DFT results

1. amorphous Al52Ca35Si13 oxide: r2SCAN (remark: a learned potential made the glass) DC dielectric constant 9.305